Simulation summary

With SOGGA, we obtain for the (110) surface plane of FeNi$_{5}$ [P4/mmm, no. 123] (3.5 Å film) a theoretical band gap E$_{g}$ of 0.00 eV.